First-principles data

Calculations on an orthorhombic VNbO₄(100) slab (Cmm2) (d_slab = 6.6 Å) with PBEsol+DMFT yield a long-time d-shell moment in the paramagnet (maximum over sites) of 1.581 μB, a highest instantaneous on-site magnetic moment of the d electrons of 2.083 μB and a ratio of the quasiparticle effective mass to the band mass of 3.598.
Calculations on substitutional Ni on the Pd site (NiPd) (site 2 of 3) in tetragonal Hf₃Pd₅ (P4/mmm) (site fraction 1/20) with r2SCAN+rVV10 (remark: doubtful: it includes the strain energy of another functional's geometry) yield a substitution energy E_sub of 0.72 eV.